First-principles data

Within PET-MAD (a learned potential, grain ang: 16, relaxed ang: 12), the Cu Σ9(114) GB with S segregated to the spacious substitutional site is found to have a grain boundary segregation energy per defect of 0.23 eV, a grain boundary excess energy of 0.8 J m⁻² and an excess volume of 0.696 Å.